compound  space group  theory  result
ordered Ni3Ga0.2Al0.8  P4/mmm  r2SCAN  mean Bader effective charge QB of Ni -0.58 e; mean Bader effective charge QB of Ga 0.46 e; mean Bader effective charge QB of Al 2.05 e
AgCd3Hf3F20  P63/m  r2SCAN shifted to the HSE06 gap  zero-frequency electronic refractive index 1.63; ion-clamped dielectric constant 2.64; 589 nm refractive index 1.75; static electronic birefringence 0.330; birefringence (λ = 589 nm) 0.616; photon energy hν at the 1 per micron onset of direct absorption 2.85 eV
CaCu2F8  I422  r2SCAN + SOC  spin-orbit-induced spin splitting in the valence band 1 meV; CB spin splitting 0.00 meV
Cs5AgF6  C2/m  r2SCAN  theoretical energy band gap 3.69 eV